| Formula | System | Method | Mean length of the Pb atom's bonds to the host (in the sixth atomic layer) [Å] | Mean length of the Pb atom's bonds to the host (in the ninth atomic layer) [Å] |
|---|---|---|---|---|
| H-covered Si(001)-2×1, strained by +3.0% in its plane | neutral Pb atom on Si's site, 2.51 nm² cell | r2SCAN+rVV10 | 2.60 | 2.60 |